Calculations on BiGaWO6 (space group P-31c) with r2SCAN yield a shear modulus G of 65.4 GPa, an E-modulus of 171 GPa, a Poisson's coefficient ν of 0.31, a calculated density of 8.13 g/cm^3, a bulk modulus B of 144 GPa and an A_U of 0.80.

With r2SCAN, we obtain for Mo4Ru (space group C2/m) a shear modulus G of 113 GPa, an E-modulus of 299 GPa, a Poisson's coefficient ν of 0.32, a calculated density of 10.6 g/cm^3, a bulk modulus B of 276 GPa and an A_U of 0.44.

Calculations on K3LiSiO4 (space group P2_1/c) with r2SCAN yield a shear modulus G of 19.8 GPa, an E-modulus of 51.1 GPa, a Poisson's coefficient ν of 0.29, a calculated density of 2.63 g/cm^3, a bulk modulus B of 39.8 GPa and an A_U of 1.4.

Calculations on La3Ni4Al2 (space group C2/m) with r2SCAN yield a shear modulus G of 21.2 GPa, an E-modulus of 58.6 GPa, a Poisson's coefficient ν of 0.38, a calculated density of 6.55 g/cm^3, a bulk modulus B of 80.2 GPa and an A_U of 1.9.

With r2SCAN+rVV10, we obtain for C4H4N2S2 (space group P2_1/c) a shear modulus G of 5.2 GPa, an E-modulus of 13.9 GPa, a Poisson's coefficient ν of 0.33, a calculated density of 1.66 g/cm^3, a bulk modulus B of 12.7 GPa and an A_U of 5.7.

Calculations on Ca3Ga3Al2 (space group Cmcm) with r2SCAN yield a shear modulus G of 37.9 GPa, an E-modulus of 91.6 GPa, a Poisson's coefficient ν of 0.21, a calculated density of 3.51 g/cm^3, a bulk modulus B of 52.4 GPa and an A_U of 0.22.

With r2SCAN, we obtain for Y3Sc5 (space group Pmm2) a shear modulus G of 30.4 GPa, an E-modulus of 75.5 GPa, a Poisson's coefficient ν of 0.24, a calculated density of 3.63 g/cm^3, a bulk modulus B of 48.3 GPa and an A_U of 0.06.

With r2SCAN+rVV10, we obtain for Ba5Bi2P (space group C2/c) a shear modulus G of 11.8 GPa, an E-modulus of 30.5 GPa, a Poisson's coefficient ν of 0.30, a calculated density of 5.40 g/cm^3, a bulk modulus B of 25.0 GPa and an A_U of 1.4.

Calculations on NpI3 (space group Cmcm) with r2SCAN+rVV10 yield a shear modulus G of 12.5 GPa, an E-modulus of 31.3 GPa, a Poisson's coefficient ν of 0.25, a calculated density of 6.79 g/cm^3, a bulk modulus B of 18.8 GPa and an A_U of 1.4. Experiment gives NpI3 (Cmcm) a density of 6.82 g/cm³ (orthorhombic).

Calculations on Nb6W5Al (space group Immm) with r2SCAN yield a shear modulus G of 86.8 GPa, an E-modulus of 231 GPa, a Poisson's coefficient ν of 0.33, a calculated density of 12.3 g/cm^3, a bulk modulus B of 225 GPa and an A_U of 0.04.

Calculations on CrAu5 (space group C2/m) with r2SCAN yield a shear modulus G of 30.7 GPa, an E-modulus of 86.0 GPa, a Poisson's coefficient ν of 0.40, a calculated density of 16.7 g/cm^3, a bulk modulus B of 144 GPa and an A_U of 0.92.

Calculations on MgNiAl4 (space group Pmma) with r2SCAN yield a shear modulus G of 59.2 GPa, an E-modulus of 146 GPa, a Poisson's coefficient ν of 0.24, a calculated density of 3.27 g/cm^3, a bulk modulus B of 92.8 GPa and an A_U of 0.14.